## SnZrSe4 (space group Imm2, No. 44)
HSE06 results
computed minimum direct energy gap: 1.308 eV

## ordered Ge1.5Si1.5N4 (space group R3, No. 146), under biaxial strain of +1.5% in the (0001) plane, other dimensions fixed
HSE06 results
computed minimum direct energy gap: 4.315 eV

## HgB2GeO6 (space group R-3, No. 148)
r2SCAN results
computed minimum direct energy gap: 2.899 eV

## Al4CaBaO8 (space group Pm, No. 6), (100)-plane biaxial strain: -0.75%
WC results
computed minimum direct energy gap: 4.460 eV

## C10H8I2N2Pt (space group C2/c, No. 15), under 1 GPa
DD-r2SCANH results
computed minimum direct energy gap: 3.371 eV

## SnBaO2 (space group Pmmn, No. 59)
sX-LDA results
computed minimum direct energy gap: 1.788 eV
median photon energy hν for optical transitions: 6.062 eV

## HgClI (space group P21/m, No. 11), in the unit cell of CdClI
r2SCAN-L results
computed minimum direct energy gap: 1.634 eV

## Bi2Sb4SeTe8 (space group Cm, No. 8), (001)-plane biaxial strain: +1.2%
evGW0@r2SCAN results
computed minimum direct energy gap: 0.450 eV